Computed values

PBEsol gives a tetragonal CeCu₂Ge₂(100) slab (I4/mmm) (thickness t = 4.2 Å) (remark: doubtful) a work function Φ of 4.0 eV.
PBEsol gives a (010) film of NbWSi4 (about 12 Å thick ({001} on the underlying tetragonal axes), with As for the outermost Si) a work function Φ of 4.8 eV.
PBE+D3(BJ) gives a sheet of Cu2WP2Cl2 (Fmm2) (4 layers) (remark: doubtful) a work function Φ of 3.8 eV.
PBE gives the (110) surface of TaRu2Al (P4/mmm) (8.7 Å film) a work function Φ of 4.6 eV.
AM05 gives Ag(111) (7.2 Å thin film) a work function Φ of 4.6 eV. In experiments on the (111) surface of Ag (Fm-3m), the work function is 4.5 eV (single crystal, (111) face, 298 K, UPS secondary electron cutoff).
LDA gives a sheet of ZrSnSe4 (P2/m) (2 layers) a work function Φ of 6.2 eV.
r²SCAN gives the (110) surface of L10 NiFe (P4/mmm) (5.2 Å film) a work function Φ of 4.6 eV.
PBE+D3(BJ) predicts that Ga$_2$AlAsSb$_2$(100) (Imm2, No. 44) (6.4 Å thin film) (remark: doubtful) has a work function Φ of 4.7 eV.
LDA gives the (010) surface of CoNiB2 (Pmc21) (11.7 Å film) a work function Φ of 5.3 eV.
PBE gives ZrTi$_2$N$_2$O(110) (I4mm, No. 107) (10.9 Å thin film) a work function Φ of 2.4 eV.
PBE gives PdNiGeSi(001) (P2$_1$/m, No. 11) (12.0 Å thin film) a work function Φ of 4.6 eV.
r²SCAN gives half-Heusler LuAuSn(110) (11.8 Å thin film) a work function Φ of 4.1 eV.
AM05 gives rock-salt HfN(001) (6.8 Å thin film) a work function Φ of 2.1 eV. Experiment gives HfN (Fm-3m) a work function of 3.7 eV.
vdW-DF-C09 gives HfTiC(11$\bar{2}$0) (R3m, No. 160) (7.9 Å thin film) a work function Φ of 2.8 eV.
PBEsol predicts that OsSbSe(001) (P2$_1$/c, No. 14) (11.8 Å thin film) has a work function Φ of 4.7 eV.
optB86b-vdW predicts that the (010) surface of Ni2GeSi (Pmc21) (11.3 Å film) has a work function Φ of 4.6 eV.